DFT results

Within r²SCAN, TlH<sub>2</sub>PO<sub>3</sub> [Pna2<sub>1</sub>] is found to have an electron Frohlich coupling of 4.25, an electron polaron binding of 154 meV, a hole Frohlich coupling of 8.84 and a mean longitudinal polar phonon of 34 meV.